First-principles data

compound  space group  method  result
RbScF4  Cmcm  r2SCAN  valence-band separation E$_{v1}$ − E$_{v2}$ 0.00 eV
Nb$_2$S$_3$Se  P3m1, No. 156  r2SCAN+rVV10  incompressibility K 36.7 GPa